{"formula": "adsorbate-free Ge(100) with buckled Ge-Ge dimers in a p(2×2) arrangement", "case": "surface Ge atom (bonded to 3 Ge, and to Si of the adsorbate; 0.4 Å below the adsorbate-free surface's top heavy atom) beside intact adsorbed Si2Cl6, coverage 0.78 per nm²", "xc": "r2SCAN on r2SCAN+rVV10 geometries", "remark": "at best metastable, as a reacted form is lower", "ground-state QTAIM charge of Ge [e]": -0.05, "Bader atomic charge q(Ge) in the core-hole final state, hole charge counted [e]": -0.49}